| crystal | symmetry | case | functional | Ge-Si bond length (most elongated bond of this type) under a tensile strain of 0% [angstrom] | Ge-Si bond length (most elongated bond of this type) under a tensile strain of 1% [angstrom] | Ge-Si bond length (most elongated bond of this type) under a tensile strain of 2.5% [angstrom] | Ge-Si bond length (most elongated bond of this type) under a tensile strain of 5% [angstrom] | Ge-Si bond length (most elongated bond of this type) under a tensile strain of 7.5% [angstrom] | Ge-Si bond length (most elongated bond of this type) under a tensile strain of 10% [angstrom] |
|---|---|---|---|---|---|---|---|---|---|
| Ge | Fd-3m | ordered alloy with Si on 1 of 8 Ge sites, neutral Ge7Si cell of symmetry P-43m, in tension along [111], other stresses relaxed | r2SCAN | 2.415 | 2.431 | 2.457 | 2.503 | 2.553 | 2.608 |